Simulation summary

With LDA, we obtain for B2 MgAg in Pm-3m a DOS near E_F (about ±0.4 eV) of 0.275 states/eV per atom.
With MACE-MPA-0 (machine-learned potential), we obtain for hexagonal B2 Co3 Sc1 in P6/mmm a ΔH_f of -0.5 eV atom⁻¹.